ZrO2 (Pca2₁), stress-free, uniform polarization reversal through the tetragonal structure by GGA-PBEsol (remark: not checked against measurements) => switching barrier 41.5 meV per formula unit
wurtzite Al0.67Sc0.33N with La on 16.7% of the cation sites, (0001) film at -2% biaxial strain, one quasi-random Al24Sc16La8N48 cell, uniform polarization reversal through the layered hexagonal structure by DFT-LDA (remark: not checked against measurements) => switching barrier 303.2 meV per formula unit, energy of the reversed state relative to the start, with the dopants left in place 0.6 meV per formula unit, spontaneous polarization (half the charge switched along c) 107.2 μC/cm²
polar Pca2₁ phase of HfO2 with 6.25 cat.% Cd and compensating vacancies on 3.12% of O sites, zero external stress, single Hf30Cd2O62 SQS cell, concerted ferroelectric switching by O migration across the cation layers via Pbcm by DFT-LDA (remark: not checked against measurements) => switching barrier 152.4 meV per formula unit, energy of the reversed state relative to the start, with the dopants left in place 0.2 meV per formula unit, spontaneous polarization (half the charge switched along c) 63.4 μC/cm²
polar orthorhombic (Pca21) HfO2 with Sc on 6.25% of the cation sites and Ta on 6.25% of the cation sites, stress-free, one quasi-random Hf28Sc2Ta2O64 cell, uniform polarization reversal with oxygen crossing the cation planes, through Pbcm by r2SCAN meta-GGA (remark: not checked against measurements) => switching barrier 173.8 meV per formula unit, energy of the reversed state relative to the start, with the dopants left in place 0.7 meV per formula unit, spontaneous polarization (half the charge switched along c) 69.6 μC/cm²
wurtzite AlN alloyed with Sc at 16.7% of the cation sites, (0001)-oriented film at +3% biaxial strain, single Al40Sc8N48 special quasirandom structure, lowest unconstrained polarization-switching path found for 48 formula units by r2SCAN+rVV10 (remark: not checked against measurements) => switching barrier 60.0 meV per formula unit
polar orthorhombic (Pca21) HfO2, (011) film at -2% biaxial strain, uniform polarization reversal with oxygen crossing the cation planes, through Pbcm by r2SCAN+rVV10 (remark: not checked against measurements) => switching barrier 161.9 meV per formula unit, spontaneous polarization (half the charge switched along c) 66.5 μC/cm², spontaneous polarization (normal to the film) 47.9 μC/cm²
polar orthorhombic HfO2 (space group Pca2_1) with 6.25% of the cations replaced by Sc and 6.25% by Nb, no applied stress, one quasirandom Hf28Sc2Nb2O64 supercell, lowest-energy route found for polarity inversion of 32 f.u., path unconstrained by r2SCAN+rVV10 (remark: not checked against measurements) => switching barrier 54.5 meV per formula unit
polar Pca2₁ phase of ZrO2 with 6.25 cat.% Sc and compensating vacancies on 1.56% of O sites, (111) layer under equibiaxial strain of -2%, one Zr30Sc2O63 special quasi-random cell, domain-wall-free polarization reversal through the tetragonal phase by GGA-PBEsol (remark: not checked against measurements; probably an upper bound) => switching barrier 22.9 meV per formula unit
ZrO2:Ge in the polar orthorhombic phase at 12.5% cation substitution, the dopants filling adjacent (100) cation planes in turn, mechanically free Zr28Ge4O64 cell, single-domain switching, spacer layers turning polar and polar layers nonpolar by r2SCAN+rVV10 (remark: not checked against measurements) => switching barrier 25.1 meV per formula unit, energy of the reversed state relative to the start, with the dopants left in place 2.3 meV per formula unit, spontaneous polarization (half the charge switched along c) 37.3 μC/cm²
polar orthorhombic HfO2 (space group Pca2_1) with 6.25% of the cations replaced by La and 3.12% by W, zero external stress, single Hf29La2WO64 SQS cell, concerted ferroelectric switching by O migration across the cation layers via Pbcm by GGA-PBEsol (remark: not checked against measurements) => switching barrier 153.5 meV per formula unit, energy of the reversed state relative to the start, with the dopants left in place 2.5 meV per formula unit, spontaneous polarization (half the charge switched along c) 68.3 μC/cm²
polar orthorhombic (Pca21) ZrO2 with Ce on 9.38% of the cation sites, stress-free, one quasi-random Zr29Ce3O64 cell, lowest unconstrained path found for polarization reversal in 32 formula units by GGA-PBEsol (remark: not checked against measurements) => switching barrier 22.6 meV per formula unit
polar orthorhombic (Pca21) Hf0.5Zr0.5O2 with Nd on 12.5% of the cation sites and compensating vacancies on 3.12% of the O sites, stress-free, one quasi-random Hf14Zr14Nd4O62 cell, uniform polarization reversal with oxygen crossing the cation planes, through Pbcm by HSE06 on r2SCAN+rVV10 geometries (remark: not checked against measurements) => switching barrier 185.2 meV per formula unit
polar orthorhombic (Pca21) HfO2 with Be on 3.12% of the cation sites and compensating vacancies on 1.56% of the O sites, stress-free, one quasi-random Hf31BeO63 cell, uniform polarization reversal through the tetragonal structure by r2SCAN meta-GGA (remark: not checked against measurements; the tetragonal structure is distorted) => switching barrier 56.1 meV per formula unit, energy of the reversed state relative to the start, with the dopants left in place 6.4 meV per formula unit, spontaneous polarization (half the charge switched along c) 48.4 μC/cm²
gadolinium- and cerium-doped Pca2_1 HfO2 with the two dopants on 6.25% and 3.12% of the cation sites respectively and 1.56% of the O sites vacant for charge compensation, 0 GPa, one Hf29Gd2CeO63 quasirandom supercell, spatially uniform +P to −P switching, tetragonal pathway by DFT-LDA (remark: not checked against measurements) => switching barrier 56.7 meV per formula unit, energy of the reversed state relative to the start, with the dopants left in place 30.4 meV per formula unit, spontaneous polarization (half the charge switched along c) 49.3 μC/cm²
wurtzite AlN alloyed with B at 4.17% of the cation sites, (0001)-oriented film at -2% biaxial strain, single Al46B2N48 special quasirandom structure, lowest unconstrained polarization-switching path found for 48 formula units by r2SCAN+rVV10 (remark: not checked against measurements) => switching barrier 95.0 meV per formula unit
ZrO2 in the polar orthorhombic phase (space group Pca2_1, No. 29) with uncompensated V_O on 4.69% of O sites, polarization flipped uniformly in a stress-free Zr32O61 cell, Pbcm route with oxygen moving to the other side of the cation planes by GGA-PBEsol (remark: not checked against measurements) => switching barrier 101.0 meV per formula unit, energy of the reversed state relative to the start, with the dopants left in place 2.3 meV per formula unit, spontaneous polarization (half the charge switched along c) 62.9 μC/cm²
O-substituted wurtzite Al0.67Sc0.33N (anion-site fraction 6.25%) with compensating cation vacancies (cation-site fraction 2.08%), σ = 0, Al31Sc16N45O3 SQS (one configuration), homogeneous P reversal, wurtzite → h-BN-like → inverted wurtzite by HSE06 on r2SCAN+rVV10 geometries (remark: not checked against measurements) => switching barrier 92.3 meV per formula unit
polar Pca2₁ phase of ZrO2 with 3.12 cat.% Pb and compensating vacancies on 1.56% of O sites, no applied stress, one quasirandom Zr31PbO63 supercell, lowest-energy route found for polarity inversion of 32 f.u., path unconstrained by r2SCAN meta-GGA (remark: not checked against measurements) => switching barrier 38.7 meV per formula unit
polar orthorhombic (Pca21) ZrO2 with Ta on 12.5% of the cation sites and N on 6.25% of the anion sites, stress-free, one quasi-random Zr28Ta4O60N4 cell, uniform polarization reversal with oxygen crossing the cation planes, through Pbcm by r2SCAN+rVV10 (remark: not checked against measurements) => switching barrier 120.1 meV per formula unit, energy of the reversed state relative to the start, with the dopants left in place 10.3 meV per formula unit, spontaneous polarization (half the charge switched along c) 65.8 μC/cm²
polar orthorhombic (Pca21) HfO2 with Bi on 6.25% of the cation sites and compensating vacancies on 1.56% of the O sites, stress-free, one quasi-random Hf30Bi2O63 cell, lowest unconstrained path found for polarization reversal in 32 formula units by GGA-PBEsol (remark: not checked against measurements) => switching barrier 50.4 meV per formula unit
wurtzite Al0.75Sc0.25N alloyed with In at 8.33% of the cation sites, σ = 0, Al32Sc12In4N48 SQS (one configuration), homogeneous P reversal, wurtzite → h-BN-like → inverted wurtzite by GGA-PBEsol (remark: not checked against measurements) => switching barrier 117.6 meV per formula unit, energy of the reversed state relative to the start, with the dopants left in place 8.2 meV per formula unit, spontaneous polarization (half the charge switched along c) 116.2 μC/cm²
polar Pca2₁ phase of HfO2 with 18.8 cat.% Sb and compensating vacancies on 4.69% of O sites, zero external stress, single Hf26Sb6O61 SQS cell, concerted ferroelectric switching by O migration across the cation layers via Pbcm by HSE06 on r2SCAN+rVV10 geometries (remark: not checked against measurements) => switching barrier 210.6 meV per formula unit
wurtzite GaN alloyed with Sc at 50% of the cation sites, film orientation (0001), biaxial strain -1%, one Ga24Sc24N48 SQS, switching path: uniform, via layered hexagonal by DFT-LDA (remark: not checked against measurements) => switching barrier 200.5 meV per formula unit, energy of the reversed state relative to the start, with the dopants left in place 1.4 meV per formula unit
ZrO2:Ge (polar orthorhombic, Pca2_1) with Ge on 6.25% of cation sites and 1.56% of O sites vacant, the vacancies uncompensated, zero external stress, single Zr30Ge2O63 SQS cell, concerted ferroelectric switching by O migration across the cation layers via Pbcm by HSE06 on r2SCAN+rVV10 geometries (remark: not checked against measurements) => switching barrier 163.2 meV per formula unit
w-GaN with 18.8% Ge and 6.25% compensating vacancies on the cation sublattice, no applied stress, one quasirandom Ga36Ge9N48 supercell, lowest-energy route found for polarity inversion of 48 f.u., path unconstrained by GGA-PBEsol (remark: not checked against measurements) => switching barrier 88.4 meV per formula unit
polar orthorhombic (Pca21) Hf0.5Zr0.5O2 with Ga on 6.25% of the cation sites and compensating vacancies on 1.56% of the O sites, (111) film at 0% biaxial strain, one quasi-random Hf15Zr15Ga2O63 cell, uniform polarization reversal through the tetragonal structure by GGA-PBEsol (remark: not checked against measurements; the tetragonal structure is distorted) => switching barrier 42.9 meV per formula unit, energy of the reversed state relative to the start, with the dopants left in place 32.3 meV per formula unit, spontaneous polarization (half the charge switched along c) 45.7 μC/cm²
wurtzite GaN co-doped with Zn (16.7% of cation sites) and Nb (8.33% of cation sites), σ = 0, Ga36Zn8Nb4N48 SQS (one configuration), homogeneous P reversal, wurtzite → h-BN-like → inverted wurtzite by r2SCAN meta-GGA (remark: not checked against measurements) => switching barrier 374.9 meV per formula unit, energy of the reversed state relative to the start, with the dopants left in place 1.8 meV per formula unit, spontaneous polarization (half the charge switched along c) 130.8 μC/cm²
polar Pca2₁ phase of ZrO2 with 6.25 cat.% Y and compensating vacancies on 1.56% of O sites, (111) layer under equibiaxial strain of +2%, one Zr30Y2O63 special quasi-random cell, domain-wall-free polarization reversal through the tetragonal phase by HSE06 on r2SCAN+rVV10 geometries (remark: not checked against measurements; the tetragonal structure is distorted) => switching barrier 20.7 meV per formula unit
wurtzite AlN with Sc on 41.7% of the cation sites, (0001) film at -2% biaxial strain, one quasi-random Al28Sc20N48 cell, lowest unconstrained path found for polarization reversal in 48 formula units by r2SCAN meta-GGA (remark: not checked against measurements) => switching barrier 67.1 meV per formula unit
polar orthorhombic (Pca21) ZrO2 with Ce on 6.25% of the cation sites, (111) film at +3% biaxial strain, one quasi-random Zr30Ce2O64 cell, uniform polarization reversal with oxygen crossing the cation planes, through Pbcm by r2SCAN meta-GGA (remark: not checked against measurements) => switching barrier 172.3 meV per formula unit, energy of the reversed state relative to the start, with the dopants left in place -8.9 meV per formula unit, spontaneous polarization (half the charge switched along c) 80.7 μC/cm²
polar orthorhombic ZrO2 (space group Pca2_1) with 3.12% of the cations replaced by Sc and 3.12% by Ta, 0 GPa, one Zr30ScTaO64 quasirandom supercell, spatially uniform +P to −P switching, tetragonal pathway by r2SCAN+rVV10 (remark: not checked against measurements) => switching barrier 43.0 meV per formula unit, energy of the reversed state relative to the start, with the dopants left in place -0.2 meV per formula unit, spontaneous polarization (half the charge switched along c) 53.7 μC/cm²
polar Pca2₁ phase of Hf0.5Zr0.5O2 with 6.25 cat.% Al and compensating vacancies on 1.56% of O sites, uniform cation-plane-crossing switching path through Pbcm (oxygen crosses), (001) film, ε_biax = -3%, one quasirandom Hf15Zr15Al2O63 cell by GGA-PBEsol (remark: not checked against measurements) => switching barrier 101.2 meV per formula unit, energy of the reversed state relative to the start, with the dopants left in place 13.6 meV per formula unit, spontaneous polarization (half the charge switched along c) 70.0 μC/cm²